Computed values

Au2Cs3I (space group No. 15) was studied in HSE06, where its average nearest-neighbor distance around Au (CN = 6) equals 3.774 Å. Au3Ba4 (space group No. 12) was studied in r2SCAN, where its average nearest-neighbor distance around Au (CN = 6) equals 3.315 Å. Within r2SCAN, AgAu4Ni4PdSr2 (space group No. 5) is found to have an average nearest-neighbor distance around Au (CN = 6) of 2.674 Å and an average nearest-neighbor distance around Ni (CN = 6) of 2.618 Å.